When Ir substituting for Nb in ferroelectric LiNbO3 in R3c (1 in 8) is calculated with r²SCANh, the net spin magnetic moment per cell is 2 Bohr magnetons and the highest spin moment of any atom is 1.167 Bohr magnetons.
We ran r²SCAN+D3(BJ) on neutral Cl_{i} in K2PtCl6-type Rb2ZrCl6 (periodic cell with 36 atoms) and found that its net spin magnetic moment per cell is 1 Bohr magnetons and its highest spin moment of any atom is 0.390 Bohr magnetons.
We ran r²SCAN+D3(BJ)-ATM on a neutral Al vacancy (site 4 of 5) in GaAl5P2As4 in P3m1 (48-atom cell) (remark: doubtful: the moment doesn't fit the electron count, so bands are partly filled on this k-mesh) and found that its net spin magnetic moment per cell is 1.222 Bohr magnetons and its highest spin moment of any atom is 0.307 Bohr magnetons.
When a neutral Mn vacancy in RbMnCl3 in Pm-3m (40-atom cell) is calculated with PBEsol, the net spin magnetic moment per cell is 3 Bohr magnetons and the highest spin moment of any atom is 4.309 Bohr magnetons.